Calculated properties

InGaZnO$_{4}$ in the amorphous state, Ga atom (bonded to 4 O; 2.85 Å from the defect) at interstitial H (charge -1; as H on metal; nearest metals Ga at 1.6 Å, Zn at 1.8 Å, Ga at 2.9 Å, In at 3.0 Å and Ga at 3.2 Å); r²SCAN (remark: not checked against measurements; a learned potential made the glass; usually not the lowest form at this charge; without the cell's charged background, about 0.2 eV higher per unit of positive charge; with the core hole its sign may differ); initial-state ΔBE(Ga 1s) vs. the Ga mean in the defect-free film: -0.46 eV; initial-state chemical shift of the Ga 1s XPS binding energy from the same atom's defect-free value: -0.01 eV